DFT results

| Compound | Space group | Case | Functional | Surface energy [J/m²] |
|---|---|---|---|---|
| ReCoB | Pnma | (112) surface, no spin | DFT-r2SCAN | 2.88 |